sinoite (Si$_{2}$N$_{2}$O), Ti$_\text{Si}$ defect, charge 0, atom: N with 2 Si at 1.71 Å and 1 Ti at 1.87 Å, 1.9 Å from the defect by HSE06 ΔSCF on r2SCAN geometries (remark: such values missed their lab check) => E$_{B}$(N 1s) − E$_{B}$(N 1s, perfect crystal) -0.56 eV
amorphous InGaZnO4 of low density (5.53 g/cm³), hydroxyl's O at interstitial H (charge -1; with two electrons trapped on metals) by LAK ΔSCF on r2SCAN geometries (remark: a learned potential made the glass; some sites may ionize in a larger cell; some sites aren't minima in HSE06; most sites include a lasting rearrangement of the glass; most sites are probably less stable than at charge +1) => O 1s XPS BE shift variability between sites (1 SD, n = 32) 0.64 eV
a free-standing (201) film of 8 cation layers cut from antipolar orthorhombic (Pbca) ZrO2, indexed on a 10.1 × 5.3 × 5.1 Å cell, with 3 H2O taken up on each face per 75 Å² cell by one-shot HSE06 on r2SCAN+rVV10 orbitals and geometries (remark: this method missed its lab check; sensitive to the arrangement of H; the k-mesh can miss a band edge) => ionization energy from the bulk VBM averaged over both surfaces 7.55 eV
non-crystalline In–Ga–Zn oxide with [In]:[Ga]:[Zn] = 2:1:2, In atom (bonded to 6 O at 2.12 to 2.26 Å), no defects, quench #3 by r2SCAN (remark: such values missed their lab check, which had only other elements; a learned potential made the glass) => indium-115 quadrupolar coupling C_Q -85 MHz, EFG tensor asymmetry 0.71
Ir in place of one Co atom 0.7 Å below the Si-terminated CoSi2(111) surface by r2SCAN+rVV10 on rescaled rev-vdW-DF2 geometries (remark: the same calculation in rev-vdW-DF2 missed its lab check on pure metals; the thin clean slab is slightly more stable with its upper planes slid) => E$_{f}$(Ir_Co) vs. solid Ir and FM bulk Co -0.54 eV, segregation energy E$_{seg}$ with respect to the same type of site at a depth of 3.8 Å (negative if this site is favoured) -0.43 eV
hydrogenated amorphous silicon nitride (SiN:H) with 20% H (modelled as Si44N62H26), reaction Si-H + NH3 → Si-NH2 + H2 of one molecule with one Si-H bond, at one 1.49 Å bond picked for a low product, with the attacked Si bonded to 1 H and 3 N, and the leaving H to 1 Si by PBE0-D3(BJ) on r2SCAN+rVV10 geometries (remark: barely checked against measurements; the glass is a bond-switching model; probably about 0.2 eV too low, to judge by coupled cluster on molecules) => saddle-point energy (isolated molecule + pristine glass taken as zero) 1.95 eV, energy barrier relative to the most stable pre-reaction complex at the bond 2.65 eV
non-crystalline In–Ga–Zn oxide with [In]:[Ga]:[Zn] = 5:1:3, Zn atom (neighbours O at 1.96, 2.09, 2.22 and 2.29 Å; H at 1.68 Å; nearest metal Zn at 2.70 Å; 1.68 Å from the defect) at interstitial H (charge -1; as H on metal; nearest metals Zn at 1.7 Å, Zn at 1.8 Å, Zn at 1.9 Å, In at 3.3 Å and In at 3.3 Å) by LAK ΔSCF on r2SCAN geometries (remark: not checked against measurements; a learned potential made the glass; usually not the lowest form at this charge; without the cell's charged background, about 0.2 eV higher per unit of positive charge) => Zn 2p BE shift vs. mean Zn BE of the defect-free film 0.12 eV
octafluorocyclobutane adsorbed on fluorinated monoclinic HfO2(001), with 7.6 bridging F per nm², intact molecule, surface coverage 0.95 nm^-2 by RPBE-D3//r2SCAN+rVV10 (remark: not checked against measurements; one of several forms of this termination; the surface is metastable, as it has a lower form) => E$_{slab}$+ads − E$_{slab}$ − E$_{ads}$,free -0.23 eV
face-centred cubic rhodium with a clean, flat (211) surface, primitive 2D unit cell of the surface by r2SCAN (remark: not checked against measurements) => electron interband reflection coefficient 0.41
dissociation of SiI* into I* and Si* on Si-terminated C54 TiSi$_{2}$(111) by r2SCAN+rVV10//rev-vdW-DF2 (remark: the same calculation in rev-vdW-DF2 missed its lab check; the saddle is mainly another motion than the bond's breaking) => activation energy from the adsorbed reactant 0.37 eV
pre-reactive complex for gas-phase ligand exchange between NbF$_{5}$ and Al(C$_{2}$H$_{5}$)$_{3}$ to form Nb(C$_{2}$H$_{5}$)F$_{4}$ and Al(C$_{2}$H$_{5}$)$_{2}$F, singlet spin state by ωB97M-V//ωB97X-D3(BJ) (remark: not checked against measurements) => ΔH(298 K) relative to separated reactants -41.8 kJ/mol
intrinsic stacking fault parallel to (111) in randomly alloyed cubic (zinc-blende) Ga$_{0.25}$Al$_{0.75}$As, without solute segregation by r2SCAN (remark: this method missed its lab check) => stacking fault energy (SFE) 31.5 mJ/m²
gaseous PH2, name: phosphorus dihydride by B2GP-PLYP-D3(BJ)//ωB97X-D3(BJ) (remark: not checked against measurements) => IE_v 9.79 eV, adiabatic ionisation energy 9.79 eV, EA_v 1.09 eV, adiabatic electron affinity EA_ad 1.11 eV, E(neutral) − E(anion) at the anion's equilibrium geometry 1.10 eV
C6* (chain) → CCCCC* + C* on Ru(10$\bar{1}$5), chain-C6: a chain of bare carbon atoms by harmonic transition-state theory on RPBE//rev-vdW-DF2 => log10 k$_{fwd}$ (s⁻¹) at 200 °C 1.0, log10 k$_{fwd}$ (s⁻¹) at 300 °C 3.1, log10 k$_{fwd}$ (s⁻¹) at 400 °C 4.6, log10(k$_{rev}$/s⁻¹) at 300 °C, per site at unit coverages 2.1
hydroxyl-covered (0001) face of alpha-Al$_{2}$O$_{3}$ bearing 15.3 bridged OH groups per square nanometre, Ti atom (bonded to 4 Br, and to 3 O of the surface) of intact adsorbed TiBr4, surface coverage 0.73 nm⁻² by r2SCAN+rVV10 => Ti-Br bond length (min) 2.49 Å, max. Ti-Br bond distance 2.66 Å, shortest Ti–O bond length to the surface 2.12 Å, max. Ti-O bond length (adsorbate-substrate) 2.27 Å, z − z(top heavy atom of the adsorbate-free surface) 1.7 Å
β-Si$_{3}$N$_{4}$(0001) functionalized with NH$_{2}$ at 6.0/nm² and NH at 6.0/nm², band of the bend of NH bonded to two Si (the highest in wavenumber of 4 such; one mode per cell) at the reacting site before the step N-HfCl3* + NH3 → N-HfCl2(NH2)* + HCl (earlier: HfCl4 binds at N-H and loses Cl as HCl), A$_{cell}$ = 1.5 nm² by rev-vdW-DF2 (remark: such values missed their lab check in r2SCAN+rVV10) => band position (harmonic approximation) 1187 cm⁻¹
amorphous In-Ga-Zn oxide (In:Ga:Zn = 4:1:1), O atom (bonded to 4 In at 2.15 to 2.39 Å), defect-free, quenched sample 4 by r2SCAN (remark: such values missed their lab check; a learned potential made the glass) => nuclear quadrupole coupling constant C_Q of ¹⁷O 2.77 MHz, EFG tensor asymmetry 0.63
CaSi$_{2}$ [R$\bar{3}$m], Ca–Si vacancy pair by r2SCAN (remark: not checked against measurements; uses lower magnetic states in which it wasn't relaxed) => activation volume of migration in the basal plane -10.5 Å^3, harmonic TST attempt frequency (Vineyard) for basal-plane hops 67 THz, absolute value of the imaginary vibrational frequency at the transition state for diffusion within the basal plane 3.6 THz
Si(100)-(2×1):Cl with one Cl on each dimer atom, etch step (*Ge)2SiCl2 + Cl(g) → (*Ge)SiCl3 + *Ge• (Cl• breaking the Si-Ge back bond, from the Si side; once the site has reacted with 1 Cl2; Ge in place of two of the site's Si neighbours), A = 1.18 nm² per surface cell by transition-state theory on RPBE//r2SCAN+rVV10 (remark: r2SCAN+rVV10 missed its lab check on barriers; includes the strain of a crowded layer; semilocal DFT tends to lower or remove radicals' barriers; the path was followed in a higher electronic state; the saddle may be that of another motion) => log10 of the first-order rate constant in s⁻¹ for reaction of the adsorbed reactant at 25 °C 8.8, log10 of the first-order rate constant in s⁻¹ for reaction of the adsorbed reactant at 250 °C 10.2
non-crystalline In–Ga–Zn oxide with [In]:[Ga]:[Zn] = 3:2:1, O atom (bonded to 1 In, 2 Ga and 1 Zn at 1.90 to 2.29 Å), no defects, quench #1 by HSE06 on r2SCAN geometries (remark: such values missed their lab check; a learned potential made the glass) => nuclear quadrupole coupling constant C_Q of ¹⁷O 3.09 MHz
appearance of F⁺ from gaseous NbF$_{5}$(C$_{2}$H$_{4}$) under electron impact (co-products: NbF$_{4}$(C$_{2}$H$_{4}$) + 2 e⁻) by PBE0-D3(BJ)//ωB97X-D3(BJ) (remark: not checked against measurements) => 0 K thermochemical limit for the reaction 22.37 eV
amorphous In-Ga-Zn oxide (In:Ga:Zn = 1:4:1), In atom (bonded to 5 O; to 6 O without the defect; 2.46 Å from the defect) at an O vacancy holding two H (charge 0; as two H on metals; the missing O was bonded to 1 In and 2 Ga; nearest metals Ga at 2.1 Å, Ga at 2.4 Å, In at 2.5 Å, Ga at 2.9 Å and Ga at 3.3 Å) by LAK on r2SCAN geometries (remark: such values missed their lab check, which had only other elements; a learned potential made the glass) => indium-115 quadrupolar coupling C_Q 265 MHz
α-cristobalite SiO2(101) with 4.9 single silanols per nm², etch step (*O)2TiF2 + HF(g) + H2O(g) → (*O)TiF3 + *OH + H2O(g) (HF breaking the Ti-O back bond, with H2O as the proton's relay; once the site has reacted with 1 HF; Ti in place of the reacting Si atom; the site also has a dative bond to *OH), 1.63 nm² cell by RPBE//r2SCAN+rVV10 (remark: not checked against measurements; other bonds change too) => rxn energy (sep. reactants → sep. products, best site found) -0.22 eV
bare Co(0001) substrate, ordered monolayer of the phosphonic acid C4H11O3P (R-PO(OH)2 → RPO3H* + ½ H2, R = butyl), 3.17 molecules/nm², 1 per cell by r2SCAN+rVV10 on rev-vdW-DF2 geometries (remark: not checked against measurements) => average reaction energy per adsorbate (uncoated surface and gas as reference, negative = favourable) -2.06 eV, Φ$_{bare}$ 5.14 eV